Computed values

1. MoMnIrGe (space group Imm2): DFT-r2SCAN (remark: doubtful) density of states within about 0.4 eV of the Fermi level 0.329 states/eV per atom, spin polarisation near the Fermi level 69.89 %, highest zone-centre vibration of the computed cell 262.2 cm⁻¹, largest spin moment on one atom 3.265 μB
2. CaScPt2 (space group Amm2): DFT-PBEsol density of states within about 0.4 eV of the Fermi level 0.516 states/eV per atom, highest zone-centre vibration of the computed cell 237.8 cm⁻¹
3. MgCd2Ge3As6 (space group C2): DFT-PBEsol density of states within about 0.4 eV of the Fermi level 0.212 states/eV per atom, shear modulus (Hill average) 21.53 GPa, Young's modulus (Hill average) 57.45 GPa, highest zone-centre vibration of the computed cell 310.6 cm⁻¹, Poisson's ratio (Hill average) 0.334, longitudinal speed of sound in a polycrystal 4.118 km/s
4. HfZr4TiN6 (space group P4mm): r2SCAN+D3(BJ)-ATM density of states within about 0.4 eV of the Fermi level 0.344 states/eV per atom
5. Fe2NiTe3 (space group R-3c): DFT-HSE06 density of states within about 0.4 eV of the Fermi level 0.350 states/eV per atom
6. Co2RhNi3Cd6 (space group Immm), on the lattice of Co2RhNi3Zn6: HSEsol density of states within about 0.4 eV of the Fermi level 0.313 states/eV per atom
7. Sc2HfIn3 (space group P4/mmm): DFT (LDA) density of states within about 0.4 eV of the Fermi level 0.866 states/eV per atom
8. Ca4Cd4Si3Ge (space group I4mm): DFT-PBEsol (remark: doubtful) density of states within about 0.4 eV of the Fermi level 0.264 states/eV per atom
9. Ag3SbO4 (space group P-43n), -1% [110] uniaxial strain: optB88-vdW density of states within about 0.4 eV of the Fermi level 0.413 states/eV per atom
10. FeNiPd2P2 (space group P-4m2): DFT-HSE06 density of states within about 0.4 eV of the Fermi level 0.168 states/eV per atom, highest zone-centre vibration of the computed cell 458.9 cm⁻¹
11. NbTaGe (space group Fmmm): DFT-PBEsol density of states within about 0.4 eV of the Fermi level 0.554 states/eV per atom, highest zone-centre vibration of the computed cell 276.7 cm⁻¹
12. CaAg2Sn2 (space group Fmmm): DFT-PBEsol density of states within about 0.4 eV of the Fermi level 0.360 states/eV per atom, highest zone-centre vibration of the computed cell 202.5 cm⁻¹